Within r2SCANh, SmSbO4 (space group P21/c) is found to have a V/N of 12.9 A^3/atom.

Al2MgSiN4 (space group Pmn21) (temperature: 300) was studied in r²SCAN, where its max. principal κL (300 K, BTE, r2SCAN) equals 107.67 W/mK, its direction-averaged phonon thermal conductivity of the isotopically pure crystal at 300 K from the Boltzmann transport equation with r2SCAN equals 108.34 W/mK, its four-phonon scattering fraction for heat-carrying modes at 300 K from the Boltzmann transport equation with r2SCAN equals 2.0 %, its κ-weighted median phonon MFP (r2SCAN, BTE, 300 K) equals 268.4 nm, its lattice thermal conductivity along the a axis at 300 K from the Boltzmann transport equation with r2SCAN equals 102.60 W/mK and its phonon thermal conductivity along b at 300 K from r²SCAN Boltzmann transport calculations equals 100.79 W/mK.

YBi3Se6 (space group R-3) was studied in HSE06 (remark: with a gap too narrow to bar tunnelling), where its NMOS DIBL equals 199 mV/V and its inverse subthreshold slope of the n-channel FET equals 90 mV per decade.

Within r2SCAN+rVV10, W2ZrO8 (space group C2/c) is found to have a magnetic moment of 0.00 μ_B/atom.

ordered In0.2Al0.8Sb (space group Imm2) (temperature: 300, mass of: In, mass: 69.7) was studied in Boltzmann equation in r2SCAN+rVV10, with In's mass set to 69.7, where its κl,avg (300 K, BTE, r2SCAN, mass of one element modified) equals 26.68 W/mK, its maximum directional κL at 300 K from the r2SCAN phonon Boltzmann transport equation with one element's mass modified equals 31.03 W/mK, its minimum over directions of the lattice thermal conductivity κl at 300 K from r2SCAN Boltzmann transport with mass substitution on one element equals 22.90 W/mK, its κ_lat anisotropy ratio (max/min) at 300 K from the r2SCAN phonon BTE with mass substitution on a single element equals 1.35, its orientationally averaged lattice thermal conductivity κl at 300 K with monoisotopic elements and mass substitution on one species (Peierls–Boltzmann equation, r2SCAN) equals 27.06 W/mK and its mean fractional linewidth ⟨Γ/ω⟩ at T = 300 K from the phonon BTE (r2SCAN, one element assigned a different mass) equals 0.34 %.

Sc2MoO6 (space group P321) (element: O) was studied in r2SCAN, harmonic, where its one-dimensional root-mean-square displacement of oxygen at 298 K from r2SCAN equals 0.079 Å.

Sn2Te5 (space group C2/m) was studied in HSEsol, where its calculated Eg equals 0.00 eV.

Within r2SCAN with independent particles and HSE06's gap, where absorption reaches 1 per μm, Sb2S3 (space group Pnma) is found to have a photon energy at which the absorption coefficient reaches 1 μm⁻¹ of 1.88 eV.

Ru5Sc6 (space group Immm) was studied in r²SCAN, where its product λ⟨ω²⟩ of EPC constant and mean square phonon frequency equals 109 meV² and its ω_log (r2SCAN, with any SOC correction) equals 15.0 meV.

SiSe (space group Pnma) (wavelength: 940, thickness: 600, diameter: 5, bias: 1.2, gap: HSE06, bands: hse06) was studied in HSE06, with r2SCAN's spin-orbit correction, where its calculated bandgap of the photodiode absorber equals 0.92 eV.

Within r²SCAN, Zn2HgMg2Se5 (space group I-4m2) is found to have a max. principal κL (300 K, BTE, r2SCAN) of 3.39 W/mK.

wilhelmkleinite (ZnFe2As2O10H2) was studied in r2SCAN+U, where its bulk modulus B0 equals 99 GPa.

PdNaF3 (space group P-1) was studied in r²SCAN, where its formation energy from the elements equals -2.06 eV atom⁻¹.

Within r²SCAN, TaRuO4 (space group C2/m) (remark: the magnetic order is undecided) is found to have a magnetic moment of 0.00 μ_B/atom.

Within r²SCAN, double perovskite IrCoLa2O6 is found to have a V/N of 12.4 A^3/atom.

AlZn3Tb4 (space group Pmmm) was studied in r²SCAN, where its ωp,mid/ωp,max (principal values) equals 0.97, its solar-weighted absorptance of a planar surface equals 46 %, its light transmittance τv of a layer of thickness 10 nm under daylight illumination equals 22 %, its negative of the ratio of the real to the imaginary part of the permittivity at 633 nm equals 0.00, its reflectance R at λ = 633 nm equals 53 % and its variation of reflectance R with polarisation at 633 nm equals 1 points.